First-principles data

With PBEsol, we obtain for Co3In2P2 (R-3m) a calculated band gap of 0.00 eV. With HSEsol, we obtain for a two-dimensional (2D) nanosheet of TiSnSSe₃ a calculated band gap of 0.00 eV. With PBE, we obtain for a sheet of TaWS2Se2 (+1.6% uniaxial strain in its plane, at right angles to a shortest lattice vector) a calculated band gap of 0.00 eV. With LDA, we obtain for AgIn (P4/mmm) (in the CuIn lattice) a calculated band gap of 0.00 eV. With PBEsol, we obtain for NiFeOS (R3m) (remark: doubtful) a calculated band gap of 0.00 eV. With PBE, we obtain for Cs₃RbCl₄ (Cmmm) (+1% [010] uniaxial strain) a calculated band gap of 4.93 eV. With MS2, we obtain for Ta₂WN₃ (P-62m) a calculated band gap of 0.00 eV. Calculations on BaAl₄ (I4/mmm) (pressurized to 8 GPa) with revPBE yield a calculated band gap of 0.00 eV. Calculations on MnCd₃O₄ (Pm-3m) with LDA (remark: not the ground state) yield a calculated band gap of 0.00 eV. Calculations on NbMoS₄ (P-3m1) (+1.6% (0001) biaxial strain, out-of-plane dimension fixed) with LDA yield a calculated band gap of 0.00 eV. With PBEsol, we obtain for a two-dimensional (2D) nanosheet of TaSnS₄ (uniaxial strain εyy = +1.5%, y in-plane and ⊥ shortest lattice vector) a calculated band gap of 0.00 eV. With LDA+U, we obtain for Ca2TiSnO6 (Pmm2) (on the lattice of Pb2TiSnO6) a calculated band gap of 2.10 eV. With PBEsol, we obtain for LiPd (P-6m2) (biaxially strained by +1.5% in the (10-10) plane) a calculated band gap of 0.00 eV. With HSE06@PBE, we obtain for 8H-ZnS (pressurized to 2 GPa) a calculated band gap of 3.55 eV. As measured, ZnS (8H, P63mc) at ambient pressure has a band gap of 3.83 eV. Calculations on Ti₂SSe₂Te (P3m1) (biaxially strained by -3% in the (0001) plane) with rev-vdW-DF2 yield a calculated band gap of 0.00 eV. Calculations on Cs₂CO₃ (P6₃/mcm) with PBEsol yield a calculated band gap of 3.29 eV.